Simulation summary

When a substitutional Fe impurity at the In site (Fe_In) in Al3InAs4 [P-43m] (ordered alloy) is calculated with r²SCAN with HSE06 band edges (remark: this method missed its lab check on levels), the zero-phonon line (ZPL) for hole capture at q = -1 is 1.11 eV, the lattice relaxation energy for hole capture by the -1 charge state is 0.08 eV and the PL band width W(300 K) for hole capture by the -1 state is 0.16 eV.

We ran r²SCAN+rVV10 on the reaction Si-C + H2S → Si-SH + H-C of one molecule with one Si-C bond in organosilicate glass (SiCOH) with CH2 as a quarter of its bridges (modelled as Si32C16O48H32) (at one 1.85 Å bond picked for a low transition state, with the attacked Si bonded to 2 O and 2 C, and the leaving C to 2 H and 2 Si at angles of 106°, 111° and 114° to the bond) (remark: barely checked against measurements; the glass is a bond-switching model; probably about 0.2 eV too low, to judge by coupled cluster on molecules) and found that its energy of the activated complex relative to the free gas and the bare glass is 1.77 eV and its reaction barrier measured from the molecule's most stable state beside the bond is 2.36 eV.

When the band of the bend of OH bonded to Si (mixed with the Si-O stretch of OH bonded to Si; motion of the slab's own bonds; the lower in wavenumber of 2 such; one mode per cell) at the reacting site before the step O-SiMe3* + Si2Cl6 → O-Si(SiCl3)Cl2* + SiMe3Cl (earlier: SiMe3(NMe2) binds at O-H and loses NMe2 as HNMe2; SiCl3 = trichlorosilyl) on α-cristobalite SiO2(101) with 4.9 single silanols per nm² (1.6 nm² cell) is calculated with r²SCAN+rVV10 (remark: such values missed their lab check in r2SCAN+rVV10), the harmonic vibrational frequency is 885 1/cm.

We ran DFT (r2SCAN) on an O atom (bonded to 3 Ga; 2.54 Å from the defect) at an O vacancy (charge 0; the missing O was bonded to 4 Ga; nearest metals Ga at 2.0 Å, Ga at 2.1 Å, Ga at 2.3 Å, Ga at 2.3 Å and Ga at 3.1 Å) in am-Ga2O3 (remark: such values missed their lab check; a learned potential made the glass) and found that its ¹⁷O quadrupole coupling constant (C_Q) is 4.05 MHz and its asymmetry parameter of the nuclear quadrupole interaction is 0.57.

When the reaction Ag(hfac)* → Ag vacancy + Ag(hfac)(g) at a top Ag atom (originally bonded to 4 Cl) on AgCl (100) (lateral cell area of 1.81 nm²) is calculated with HSE06-D3(BJ)//r²SCAN+rVV10 (remark: not checked against measurements; includes a rearrangement of the surface; the whole slab distorted, so it may not be the real surface), the E_des(etch product) is 2.19 eV.

We ran PBEsol on r²SCAN geometries on Os on Ru's site in RuTi [Pm-3m] (remark: not checked against measurements) and found that its defect formation energy of dissolved Os, chemical potentials fixed by bulk Os and bulk Ru is 0.10 eV.

When an O vacancy near the interface of orthorhombic HfO2(100) on amorphous SiO2 (in orthorhombic HfO2, 0.3 Å from interface 1) is calculated with DFT (r2SCAN) (remark: one site in one model; a metastable level in HSE06; includes a wider rearrangement of the stack; the same calculation in HSE06 missed its lab check), the Fermi energy, from the orthorhombic HfO2 VBM, at which charge states +2 and +1 are equally stable is 3.85 eV and the Fermi energy, from the orthorhombic HfO2 VBM, at which charge states +1 and 0 are equally stable is 2.17 eV.

We ran DD-r²SCAN on N on Te's site in ZnTe [F-43m] (in its lowest form at each charge) (remark: not checked against measurements) and found that its relaxation volume ΔV_rel of the -1 charge state, Fermi energy at the valence band edge is -48.5 Å3, its Ω_rel for q = -1 with EF at the conduction-band minimum is -65.4 Å3, its strain derivative of the defect formation energy, dE_f/dε, for biaxial tension in the (001) plane, q = -1, EF at the VBM is 141 meV/% and its slope of defect formation energy vs. tensile strain, uniaxial stress along [110], charge -1, Fermi level at the valence band edge is 70 meV/%.

We ran DFT (PBEsol) on perovskite BaTiO3:Nd,Al (6 Nd_Ba + 6 Al_Ti per 8 f.u.) (one quasi-random cell, stress-free, space group Ama2, pseudocubic axes a ≤ b ≤ c) (remark: the same calculation in PBEsol on the r2SCAN+rVV10 structure missed its lab check; its symmetry isn't settled; one mode may be slightly unstable) and found that its ion-clamped dielectric constant in the a direction is 5.02, its ε∞ (E ∥ b) is 5.04 and its ε^∞_cc is 5.04.

When the F–P complex (F_i–P_Si) in 4H-SiC (4H polytype, charge +1, spin 1/2, on the quasi-cubic site of Si, about C1 symmetry, nucleus: F with 1 Si at 1.64 Å, part of the defect, 2.02 Å from the atom with the most spin) is calculated with PBEsol on HSE06 geometries (remark: this charge is never the stable one), the site spin magnetisation (Voronoi-cell integration) is 0.091 electrons.

When a substitutional F impurity at the O site (F_O) in alpha-quartz GeO2 [P3_121] (spin magnetic moments of 1 and 0 μB in charge states 0 and -1, respectively, metastable in charge state 0) is calculated with DD-r²SCAN (remark: one charge is never the lowest (negative U); it has rearranged away from the named sites), the mass-weighted lattice relaxation ΔQ between the 0 and -1 charge states is 10.90 amu^½ Å and the maximum atomic displacement between charge states 0 and -1 is 0.94 Å.

When the recoil ejection of H from the surface of H-saturated Si(111) (one H per surface Si) after addition of 6.9 H/nm² (H recoil perpendicular to and away from the surface, outermost site, 1 H–Si surface bond, cell area 1.15 nm², 0 K) is calculated with r²SCAN molecular dynamics (remark: this method missed its lab check on differences between elements' cohesive energies; from the kinematics of one elastic head-on hit from behind, so not a sputtering threshold), the minimum He ion energy needed to transfer the threshold recoil energy is 6.43 eV, the minimum Ne ion energy needed to transfer the threshold recoil energy is 22.8 eV, the minimum Ar ion energy needed to transfer the threshold recoil energy is 43.0 eV, the minimum Kr ion energy needed to transfer the threshold recoil energy is 88.0 eV, the minimum Xe ion energy needed to transfer the threshold recoil energy is 137 eV and the minimum electron kinetic energy needed to reach the recoil threshold is 1.90 keV.

When an N atom (bonded to 2 C and Ta, and to Si of the surface; N-C 1.49 to 1.50 Å, N-Ta 2.38 Å, N-surface Si 1.85 Å) of intact adsorbed Ta(NMe2)5 on pristine (0001) facet of β-phase Si3N4 (adsorption density 0.67 nm⁻²) is calculated with HSE06 ΔSCF on r²SCAN+rVV10 geometries (remark: not checked against measurements; the surface is metastable, as it has a lower form; at best metastable, as a reacted form is lower), the N 1s binding energy shift with respect to N bonded to 2 C and Ta in gaseous pentakis(dimethylamido)tantalum, average of 5 such atoms is 2.02 eV.

When the reaction SiH3CH3* → SiH2CH3* + H* on Si-terminated CoSi2(111) precovered with 6.3 CH2CHCH2 per nm² (1.12 nm² cell) is calculated with rev-vdW-DF2 (remark: this method missed its lab check on clean surfaces' barriers; the surface itself rearranges; the search may have missed a lower arrangement of the layer; no saddle was found on the path), the energy barrier of the proposed pathway from the adsorbed reactant is 2.16 eV and the top of the proposed energy profile, with the gas-phase reactant as the zero of energy is 1.82 eV.

We ran rev-vdW-DF2 on an ordered monolayer of the phosphonic acid C6H7O3P (R-PO(OH)2 → RPO3H* + H*, R = phenyl, H* on a surface anion) on clean α-Al2O3(1-102) surface (2-molecule cell, 4.11 molecules/nm²) (remark: this kind of calculation missed its lab check; such tilts were far too large; protons moved, so the layer isn't quite the equation's product) and found that its mean tilt angle θ of the tails relative to the surface normal is 28.5 degrees.

When a substitutional Cu impurity at the Al site (Cu_Al) in rhombohedral AlLaO3 (spin-polarized, total moment 2 μB at charge state 0 and 1 μB at charge state -1) is calculated with DFT (r2SCAN) (remark: such values missed their lab check), the structural relaxation energy of the q = 0 state from the atomic positions of the q = -1 state is 0.90 eV, the Huang-Rhys parameter for charge state 0, from the relaxed geometry of charge state -1 is 21, the effective harmonic phonon energy of the q = 0 potential energy curve in the 0/-1 configuration coordinate diagram is 34 meV, the structural relaxation energy of the q = -1 state from the atomic positions of the q = 0 state is 0.98 eV, the Huang-Rhys parameter for charge state -1, from the relaxed geometry of charge state 0 is 23 and the effective harmonic phonon energy of the q = -1 potential energy curve in the 0/-1 configuration coordinate diagram is 35 meV.

When Cr at the Ir(111)/TiN(111) coincidence interface with Ti-terminated TiN (solute at the most compressed of the Ir sites, 1.02 nm² of interface per solute, matching 16:13 surface unit cells, rotated 13.9°, TiN at 0.8% and 0.8% strain) is calculated with DFT (r2SCAN) (remark: not checked against measurements; an idealized interface, with no sites tried inside the TiN), the segregation energy ΔE_seg from a bulk Ir substitutional site (negative if bound) is 0.13 eV.

When the ligand transfer F* + NbCl5 → Cl* + NbFCl4, which hands Cl to the added Zr atom (originally bonded to 6 F) on β-ZrF4(100) plus one ZrF4 formula unit (lateral cell area of 1.54 nm²) is calculated with transition-state theory on ωB97M-V//r²SCAN+rVV10 (remark: r2SCAN+rVV10 missed its lab check on barriers; a higher saddle may lie on the way; a lower path may exist; the products lie above the transition state), the base-10 logarithm of the forward rate constant in s⁻¹ at 150 °C, with the adsorbed state as the initial state is 7.2, the base-10 logarithm of the forward rate constant in s⁻¹ at 250 °C, with the adsorbed state as the initial state is 8.3 and the base-10 logarithm of the forward rate constant in s⁻¹ at 350 °C, with the adsorbed state as the initial state is 9.0.

When one He atom in Y2Si2O7 in non-crystalline form (at the minimum-energy site of one simulation cell, centre 2.56 Å from the closest atom of the guest-free glass, closest contact He···O = 2.60 Å) is calculated with PBE0-D3(BJ) on r²SCAN+rVV10 geometries (remark: not checked against measurements; a learned potential made the glass), the solution energy (relative to the free gas, negative if bound) is 0.04 eV.

When a Si atom (bonded to 3 H, and to Ir of the surface) of intact adsorbed SiH3 on (2×2)-O_fcc/Ir(111) at θ_O = 0.25 (adsorption density 0.98 nm⁻²) is calculated with RPBE ΔSCF on r²SCAN+rVV10 geometries (remark: not checked against measurements; at best metastable, as a reacted form is lower), the Si 2p3/2 BE shift from Si with 4 bonded H neighbors in SiH4 vapor (WF of the adsorbate-free surface added) is -2.86 eV.

When the Cl-for-O substitution in amorphous Ga-Zn oxide with 2 Ga to every 1 Zn (avg. over sites) is calculated with DFT (r2SCAN) (remark: a learned potential made the glass; not checked against measurements), the Fermi level, counted upwards from the conduction band minimum, at which the ion takes two electrons and parts into a neutral O vacancy and a distant ion (charge +1) is 0.28 eV.

When the F–C complex (F_O–C_O) in ZrHfO4 [Pc] (polar orthorhombic phase, Hf and Zr in alternate (001) planes, charge 0, spin 1/2, on the O site with 1 Hf and 2 Zr at a mean 2.11 Å and the O site with 2 Hf and 2 Zr at a mean 2.19 Å, about C1 symmetry, nucleus: O with 2 Hf at 2.12 to 2.23 Å and 2 Zr at 2.15 to 2.27 Å, 2.55 Å from the atom with the most spin) is calculated with hybrid DFT (HSE06) (remark: this charge is never the stable one), the integrated p spin density inside the atomic PAW sphere is 0.039 electrons.

We ran harmonic transition-state theory on RPBE//rev-vdW-DF2 on the SiH3N(CH3)2* → N(CH3)2* + SiH3* step on Si-terminated TaSi2(10-12) already holding 7.9 CH3* per nm² (simulation cell of 1.53 nm² in the surface plane) (remark: the surface itself rearranges; an adsorbed state may be short-lived; it may split as it lands; the layer has a lower arrangement that the search missed; the saddle has no imaginary mode on a rigid slab; the layer rearranges into a higher form than its reference, and a lower one may exist; may be too fast, as any rise to the separated fragments isn't counted; the reactant is unbound in this method, so this means little) and found that its log10(k1/s⁻¹), forward step, T = 200 °C is -19.0, its log10(k1/s⁻¹), forward step, T = 300 °C is -14.1 and its log10(k1/s⁻¹), forward step, T = 400 °C is -10.6.

We ran RPBE//rev-vdW-DF2 on the reaction Mo((CH3)3CN)2(N(CH3)2)2* → Mo(CH3C(CH2)(CH3)N)((CH3)3CN)(N(CH3)2)2* + H* on Si-terminated tetragonal MoSi2(112) precovered with 19.4 Mo per nm² (1.65 nm² cell) and found that its transition-state energy referenced to the vapour-phase reactant is -1.13 eV.

We ran r²SCAN+rVV10 on the 6-cation-layer rutile (P42/mnm) TiO2(110) slab in vacuum (2 × 1 lateral supercell, no passivation, Sc_Ti ×2 and V_O ×1 per 38 Å² cell, dopants in the outermost cation plane) (remark: not checked against measurements) and found that its layer-resolved mean bond-vector change on doping, cation layer 1 from the dopant side is 0.43 Å, its layer-resolved mean bond-vector change on doping, cation layer 2 from the dopant side is 0.10 Å, its layer-resolved mean bond-vector change on doping, cation layer 3 from the dopant side is 0.06 Å, its layer-resolved mean bond-vector change on doping, cation layer 4 from the dopant side is 0.03 Å, its layer-resolved mean bond-vector change on doping, cation layer 5 from the dopant side is 0.02 Å and its layer-resolved mean bond-vector change on doping, cation layer 6 from the dopant side is 0.01 Å.

When one excess Co atom in hydrogenated a-SiCN at 21 at.% H (charge state +2, averaged over the lowest-energy site in each cell) is calculated with DFT (r2SCAN) (remark: this method missed its lab check; the glass is a bond-switching model; the guest binds to a flaw of the glass in some cells), the nearest-neighbour distance from Co is 1.84 Å.

When an O atom (bonded to 3 Hf at 2.06 to 2.19 Å; 3.7 Å from the defect's centre; 1.9 Å into the amorphous HfO2 from the interface) at a Ge dangling bond (backed by three Ge) (charge 0; spin moment 1 μB; 0.4 Å into the Ge from the interface) in a stack of HfO2 layer on the (001) surface of germanium is calculated with HSE06 ΔSCF (remark: atoms' shifts narrowly missed their lab check; one small model of the interface; the mean of any spin-split line; includes a wider rearrangement of the stack), the O 1s binding energy shift with respect to the same atom without the defect is 0.30 eV.

We ran r²SCAN+rVV10 on one H2 molecule on free-standing monolayer 1H-MoSe2 with O in place of one Se of the upper face (remark: r2SCAN+rVV10 missed its lab check on the few such cases measured) and found that its E_ads in the upper-side physisorption well (negative = bound) is -0.087 eV.

We ran DFT (r2SCAN) on Cl on O's site in amorphous In-Ga oxide (In:Ga = 3:1) (mean over sites) (remark: a learned potential made the glass; not checked against measurements; a lower hop is often missed; one hop doesn't show how mobile it is) and found that its minimum Cl jump barrier, charge state +1 is 1.29 eV.

When the breaking of the Zr-O bond in a cluster model of ZrO2, Zr(OH)3-OZr(OH)3, on reaction with H3PO4 in the aqueous phase (4 added explicit waters, c(etchant) = 1 mol/L, via initial addition of the new group to the metal) is calculated with ωB97M-V/C-PCM//B3LYP-D4 (remark: this method missed its lab check; in ωB97M-V/SMD it lies below a neighboring minimum, so is no barrier from that side; includes the metal's uptake of water; the metal may hold too few waters; forms with a further bridge, which can be much lower, were left out), the G(TS2) − G(separated reactants) for H transfer at 25 °C is -130.0 kJ mol⁻¹.

When a surface F atom (bonded to Si of the adsorbate; 1.3 Å above the adsorbate-free surface's top heavy atom) beside reacted SiH2I2 (split into FH2ISi (with F from the slab, with no bond to the surface) and I (on Ti)) on fluorinated anatase TiO2(101), with 5.2 terminal F and 5.2 bridging F per nm² (coverage 0.86 per nm²) is calculated with r²SCAN on r²SCAN+rVV10 geometries (remark: other products may be lower), the net Bader charge of the fluorine atom in the ground state is -0.84 e and the F Bader charge (core-hole state, incl. hole charge) is -0.02 e.

When a C atom (in C5MoO5; bonded to O and Mo; one of 3 alike) of the adsorbed product of the step Mo(CO)6 → Mo(CO)5* + CO* on clean (0001) surface of cobalt (adsorption density 1.19 nm⁻²) is calculated with r²SCAN ΔSCF on r²SCAN+rVV10 geometries (remark: its lab check passed, but had no case like this; the product may have lower forms), the C 1s binding energy (referenced to the Fermi level, calibrated to one measured line) is 285.82 eV.